First-principles data

Q: What does r2SCAN+rVV10 give for initially bare ZrN(100), after adsorbing 28.6 H per nm² (0.84 nm² cell) (remark: a rebuilt layer, which a real surface needn't reach; from a provisional projection)?
A: The mean H-Zr ICOHP for added H bonded to 2 Zr is -2.30 eV and the mean H-Zr bond order (ICOBI) for added H bonded to 2 Zr is 0.40.